Mn₃WO₆(011̄2) surface in #148 by PET-MAD => machine learning force field (MLFF) energy of nondissociative H₂O adsorption at MLFF-relaxed geometries -1.62 eV
Ag₅Pb₂O₆ in #162 by r²SCAN => magnetic moment 0.00 μB per atom
FeB-type HfSi in Pnma, dilute Zn solute by r²SCAN => solution energy of Zn on the Si site -0.15 eV, Si-site substitutional solution enthalpy of Zn at solute saturation -0.05 eV, volume change per Zn atom substituting for Si 2.5 Å^3, binding energy between a vacancy and substitutional zinc on the silicon site -0.58 eV
TiAuAl in #194 by r²SCAN => maximum local moment m_max 0.83 μ_B, saturation magnetisation μ_0M_s 0.00 T, magnitude of the spin polarization at the Fermi level 0.00 %, magnetic energy difference ΔE = E_other − EFM (lowest-energy other order) -14 meV per magnetic atom